First-principles data

RPBE gives Cu solute diffusion along the fcc-Au Σ7 (321)/[-111] symmetric tilt GB (remark: the same calculation in r2SCAN missed its lab check) a Cu–V pair migration energy along [-111] (Au sites) of 0.35 eV and a Cu–V pair migration energy along [1-45] (Au sites) of 0.41 eV.